When Na3PSe4 (Pmn21) (on the lattice of Ag3PSe4) is calculated with r2SCAN meta-GGA, the theoretical smallest direct gap is 1.837 eV.
When Cd2La3YO8 (Amm2) is calculated with HSE06 hybrid DFT, the theoretical smallest direct gap is 2.036 eV and the median energy of the optical transitions is 8.516 eV.
We ran HSE06 hybrid DFT on Ga2Al2AsSb3 (Fmm2) and found that its theoretical smallest direct gap is 1.207 eV.
When PbCdSTe (R3m) (P = 0.5 GPa) is calculated with M06-2X, the theoretical smallest direct gap is 3.495 eV.